wurtzite gallium nitride in P63mc, No. 186, neutral N self-interstitial (N_{i}), 36-site supercell, μ_N at the N-rich limit; DFT-r2SCAN (remark: doubtful: it includes the strain energy of another functional's geometry); defect formation enthalpy ΔHf 4.90 eV
Ni2Cu(100) in I4/mmm, No. 139, 6.2 Å thin film; DFT-PBEsol; net spin moment 0.38 Bohr magnetons per atom
chalcopyrite ZnSnP2 in I-42d; DFT-PBEsol; lattice parameter along the a axis 5.621 Å; lattice parameter c 11.28 Å; crystal density 4.586 g cm⁻³; average nearest-neighbor distance 2.400 Å; shortest interatomic contact 2.361 Å; vs lab value: a = 5.65, c = 11.3 Å (chalcopyrite, 298 K), density = 4.527 g/cm³ (chalcopyrite, X-ray)
Cd3CoSe2S2 in Amm2; PET-OMat-S (machine-learned potential); speed of sound (shear waves, polycrystal) 1.880 km/s; Debye temperature from elastic wave velocities 212.9 K